DFT results

Crystal & Symmetry & Functional & Remark & Formation energy [eV/atom] \\
\hline
rhombohedral Ga3Al2N4Sb & R3m & r2SCAN+D3(BJ) & doubtful: it includes the strain energy of another functional's geometry & -0.85 \\